Computed values

reaction cyclo[CCCHCHCH]* → CHCHCCCH* on Co/Si-terminated CoSi(100) precovered with 16.2 Si per nm², surface cell area 1.17 nm² by rev-vdW-DF2 (remark: this method missed its lab check on clean surfaces' barriers; the surface itself rearranges; the layer rearranges into a lower form than its reference; an adsorbed state may be short-lived; the barrier may be far too high, as the path may not begin at the reactant's lowest pose; the layer is metastable) => reverse activation barrier from the adsorbed product 1.54 eV